First-principles data

When orthorhombic Al5PAs4 (space group Imm2) is calculated with PET-MAD-S 1.6 (machine-learned potential) (remark: without LO-TO splitting), the highest Γ-point phonon frequency is 423 cm⁻¹. When tetragonal Zr2Co (space group I4/mcm) is calculated with r2SCAN meta-GGA (remark: without LO-TO splitting), the highest Γ-point phonon frequency is 207 cm⁻¹. When cubic Zr3Sn (space group Pm-3m) is calculated with PBEsol+SOC (remark: without LO-TO splitting), the highest Γ-point phonon frequency is 187 cm⁻¹. When NaBa2CsCl6 (space group R3) is calculated with PET-MAD-S 1.6+D3(BJ) (machine-learned potential) (remark: without LO-TO splitting), the highest Γ-point phonon frequency is 229 cm⁻¹. We ran r2SCAN meta-GGA on rhombohedral Zn2GaAl3O8 (space group R-3m) (ε_biax = +2.4% in the (0001) plane) (remark: without LO-TO splitting) and found that its highest Γ-point phonon frequency is 730 cm⁻¹. When rhombohedral CdAl4As4S (space group R3m) (ε_biax = +0.5% in the (10-10) plane) is calculated with DFT (PBEsol) (remark: without LO-TO splitting), the highest Γ-point phonon frequency is 442 cm⁻¹. We ran DFT-LDA on AlB2-type ScB2 (remark: without LO-TO splitting) and found that its highest Γ-point phonon frequency is 789 cm⁻¹. We ran DFT (PBEsol) on monoclinic Cs2SrGe2Se2S2 (space group C2/m) (remark: without LO-TO splitting) and found that its highest Γ-point phonon frequency is 314 cm⁻¹. When rhombohedral Sn4SSeTe2 (space group R-3m) is calculated with DFT-LDA (remark: without LO-TO splitting), the highest Γ-point phonon frequency is 193 cm⁻¹. We ran DFT (PBEsol) on Cu2GaBTe4 (space group I-4) (-0.5% uniaxial strain along [100]) (remark: without LO-TO splitting) and found that its highest Γ-point phonon frequency is 493 cm⁻¹. We ran DFT (PBEsol) on tetragonal AgIn2AsS2 (space group I-4m2) (pressure: 1 GPa) (remark: without LO-TO splitting) and found that its highest Γ-point phonon frequency is 296 cm⁻¹. When tetragonal HfAlC2 (space group P4/mmm) (ε_[001] = +1.2%, uniaxial) is calculated with r2SCAN meta-GGA (remark: without LO-TO splitting), the highest Γ-point phonon frequency is 637 cm⁻¹. We ran DFT (PBEsol) on tetragonal NbCuAl (space group P4/nmm) (remark: without LO-TO splitting) and found that its highest Γ-point phonon frequency is 289 cm⁻¹. We ran DFT-LDA on rhombohedral LaNiGe2 (space group R-3m) (remark: without LO-TO splitting) and found that its highest Γ-point phonon frequency is 230 cm⁻¹. When CsLi2BiBr6 (space group R-3) (+1% biaxial strain in the (10-10) plane, other dimensions held) is calculated with DFT (PBEsol) (remark: without LO-TO splitting), the highest Γ-point phonon frequency is 251 cm⁻¹. We ran HISS on rhombohedral Ta2Ti3Ir (space group R-3m) (remark: without LO-TO splitting) and found that its highest Γ-point phonon frequency is 463 cm⁻¹. We ran DFT (PBEsol) on tetragonal HfSc2Au (space group P4/mmm) (remark: without LO-TO splitting) and found that its highest Γ-point phonon frequency is 202 cm⁻¹. We ran HSE06 hybrid DFT on rhombohedral Sc4Au3In (space group R-3m) (remark: without LO-TO splitting) and found that its highest Γ-point phonon frequency is 222 cm⁻¹. We ran HSE06 hybrid DFT on HfCr5Ga2 (space group P-4m2) (remark: without LO-TO splitting) and found that its highest Γ-point phonon frequency is 378 cm⁻¹. We ran DFT (PBEsol) on trigonal AlSbO4 (space group P3121) (in the AlAsO4 lattice) (remark: without LO-TO splitting) and found that its highest Γ-point phonon frequency is 908 cm⁻¹. When monoclinic Zn3Al (space group C2/m) (ε_biax = -2% in the (010) plane) is calculated with SevenNet-0 (machine-learned potential) (remark: without LO-TO splitting), the highest Γ-point phonon frequency is 217 cm⁻¹. We ran DFT (PBEsol) on cubic CsKS (space group F-43m) (remark: without LO-TO splitting) and found that its highest Γ-point phonon frequency is 146 cm⁻¹. We ran r2SCAN meta-GGA on Ca2MnN2 (space group C2/m) (remark: without LO-TO splitting) and found that its highest Γ-point phonon frequency is 678 cm⁻¹. We ran DFT (PBEsol) on TaNi5 (space group Cmmm) (on the lattice of VNi5) (remark: without LO-TO splitting) and found that its highest Γ-point phonon frequency is 320 cm⁻¹. We ran DFT (PBEsol) on SrLaNi2Sb2 (space group P-3m1) (remark: without LO-TO splitting) and found that its highest Γ-point phonon frequency is 226 cm⁻¹. When cubic LiFe2Si (space group Fm-3m) is calculated with r2SCAN meta-GGA (remark: doubtful; without LO-TO splitting), the highest Γ-point phonon frequency is 465 cm⁻¹. When Lu2CCl2 (space group R-3m) is calculated with HSE06+D3(BJ) (remark: without LO-TO splitting), the highest Γ-point phonon frequency is 572 cm⁻¹. We ran HSE06 hybrid DFT on rhombohedral Cd4HgS2Se3 (space group R3m) (remark: without LO-TO splitting) and found that its highest Γ-point phonon frequency is 287 cm⁻¹. When monoclinic Se (space group C2/m) (pressure: 4 GPa) is calculated with vdW-DF (remark: without LO-TO splitting), the highest Γ-point phonon frequency is 340 cm⁻¹. Experimentally, Se (trigonal, P3121) at ambient pressure has a highest zone-centre phonon of 237 cm⁻¹ (A1 Raman). We ran DFT-LDA on trigonal Bi2STeI2 (space group P3m1) (remark: without LO-TO splitting) and found that its highest Γ-point phonon frequency is 228 cm⁻¹. We ran DFT (PBEsol) on KCuO (space group Cmcm) (remark: without LO-TO splitting) and found that its highest Γ-point phonon frequency is 623 cm⁻¹. When tetragonal HfZrC2 (space group P4/mmm) is calculated with DFT (PBEsol) (remark: without LO-TO splitting), the highest Γ-point phonon frequency is 564 cm⁻¹.